| Formula | Symmetry | System | Theory | Remark | Result |
|---|---|---|---|---|---|
| Cu2MgSiTeSe3 | Cm | - | r²SCAN | signs depend on the cell's orientation | e11 coefficient -0.02 C m⁻²; e12 coefficient -0.01 C m⁻²; e13 coefficient -0.05 C m⁻²; e15 coefficient 0.11 C m⁻²; e24 coefficient -0.04 C m⁻²; e26 coefficient -0.03 C m⁻² |
| CsSnPS4 | Pnma | electron carriers | HSE06 with spin–orbit coupling | - | Seebeck coefficient S at T = 900 K and doping concentration 1e+18 cm⁻³ -709 μV K⁻¹; Seebeck coefficient S at T = 900 K and doping concentration 1e+19 cm⁻³ -510 μV K⁻¹; Seebeck coefficient S at T = 900 K and doping concentration 1e+20 cm⁻³ -312 μV K⁻¹; Seebeck coefficient S at T = 900 K and doping concentration 1e+21 cm⁻³ -116 μV K⁻¹ |
| MgZnSnF6 | P312 | - | r²SCAN | without LO-TO splitting | highest Γ-point phonon frequency 442 cm-1 |
| Ag2SnTe2Se | Cmc21 | - | r²SCAN+rVV10 | - | E_form -0.15 eV/atom |